Computed values

Q: What does DFT-r2SCAN give for the monoclinic Al₃Ca₂Ir₂(1 0 0) surface [C2/m] (9.4 Å film)?
A: The WF is 3.41 eV.

Task: estimate the DFT-r2SCAN result for the delta-Al₃Ni₂(112̄0) surface (6.0 Å film).
Answer: WF 4.76 eV

Q: What does DFT (LDA) give for the orthorhombic Al₂CoHf(0 0 1) surface [Cmcm] (9.9 Å film)?
A: The WF is 4.10 eV.

Task: estimate the DFT-HSE06 result for a thin film exposing the (101̄0) face of Cu₂LaMg (about 8 Å thick, with Ag for the outermost Cu).
Answer: WF 3.23 eV

Q: What does DFT-PBEsol give for the (001) surface of PtPS [P213] (5.8 Å film)?
A: The WF is 4.93 eV.

Task: estimate the DFT (LDA) result for the monoclinic Pt₂TiZn₂(0 0 1) surface [C2/m] (4.4 Å film).
Answer: WF 4.44 eV

Task: estimate the DFT (LDA) result for the tetragonal CrMnV₄(1 1 0) surface [P4/mmm] (4.1 Å film).
Answer: WF 4.43 eV

Task: estimate the vdW-DF2 result for an ultrathin sheet of triclinic AgF₁₂Nb₂ [P1̄] (1 layer).
Answer: WF 8.78 eV

Q: What does DFT (LDA) give for the orthorhombic CuGe₆Y₂(0 1 0) surface [Amm2] (8.0 Å film)?
A: The WF is 4.16 eV.

Task: estimate the DFT-PBEsol result for the rhombohedral Co₂CuSc₄(101̄1) surface [R3̄m] (11.2 Å film).
Answer: WF 3.09 eV

Q: What does r2SCAN+SOC give for the tetragonal LaNRu₂Si₂(1 0 0) surface [I4/mmm] (6.1 Å film)?
A: The WF is 4.22 eV.

Q: What does MGGAC give for the orthorhombic Ge₃MgSr(0 0 1) surface [Cmcm] (8.1 Å film)?
A: The WF is 4.17 eV.

Task: estimate the BLYP result for the (001) surface of WPt12 [Im-3] (11.1 Å film).
Answer: WF 5.12 eV

Q: What does HSE12s+SOC give for a (101) film of Ta4GeSi (about 8 Å thick, with Ti for the outermost Ge) (remark: doubtful: this k-mesh is coarse for a metal)?
A: The WF is 3.97 eV.

Q: What does DFT-HSE06 give for the tetragonal Pt₄RuW₅(1 0 1) surface [P4/mmm] (10.8 Å film)?
A: The WF is 4.99 eV.

Q: What does r2SCAN+D3(BJ) give for the orthorhombic C₂TcU(0 0 1) surface [Pnma] (5.5 Å film)?
A: The WF is 4.82 eV.

Q: What does DFT-r2SCAN give for the tetragonal Ag₃Cu(1 0 0) surface [P4/nmm] (7.1 Å film)?
A: The WF is 4.13 eV.

Q: What does DFT-PBEsol give for the monoclinic C₆NbTi₅(0 1 0) surface [C2/m] (4.6 Å film)?
A: The WF is 3.98 eV.

Task: estimate the DFT-HSE06 result for the hexagonal Au₅Cu(101̄0) surface [P6̄2m] (12.7 Å film) (remark: doubtful).
Answer: WF 4.84 eV

Task: estimate the DFT-r2SCAN result for the cubic AgPdSc₂(1 1 0) surface [Fm3̄m] (4.7 Å film).
Answer: WF 3.47 eV

Q: What does DFT-PBEsol give for the tetragonal CuNb₂(1 0 1) surface [I4/mcm] (9.5 Å film)?
A: The WF is 4.23 eV.

Task: estimate the DFT-HSE06 result for a (110) film of Ba2Zn (about 12 Å thick, with Sr for the outermost Ba).
Answer: WF 2.71 eV

Q: What does DFT-r2SCAN give for the trigonal C₂TiW(101̄0) surface [P31m] (14.8 Å film)?
A: The WF is 5.04 eV.

Q: What does HSE12s give for the monoclinic Mo₅W₇(1 0 0) surface [C2/m] (20.0 Å film)?
A: The WF is 4.68 eV.

Q: What does optB88-vdW give for the (100) surface of SrHfIr2Al [I-4m2] (17.0 Å film)?
A: The WF is 3.19 eV.

Task: estimate the SG4 result for the orthorhombic BaGe₃Sr(0 0 1) surface [Cmcm] (8.4 Å film).
Answer: WF 3.02 eV

Q: What does N12 give for the triclinic In₂LaPd₈(0 1 0) surface [P1̄] (12.3 Å film)?
A: The WF is 4.25 eV.

Task: estimate the r2SCAN+D3(BJ) result for the orthorhombic SnTi₂(0 0 1) surface [Cmcm] (4.4 Å film).
Answer: WF 4.19 eV

Q: What does DFT-HSE06 give for the monoclinic Pd₈Pt₂Rh(0 0 1) surface [C2/m] (11.8 Å film)?
A: The WF is 4.94 eV.

Task: estimate the DFT-r2SCAN result for the orthorhombic Co₅TaTi₆(0 0 1) surface [Immm] (12.6 Å film) (remark: doubtful).
Answer: WF 4.13 eV

Q: What does SCAN give for an ultrathin sheet of MoNbS₆Ti?
A: The WF is 6.18 eV.

Task: estimate the DFT-PBEsol result for In_Te⁰ (site 4 of 6) in a sheet of BiIn₂SbTe₆ (20-atom cell) (remark: doubtful).
Answer: WF 4.69 eV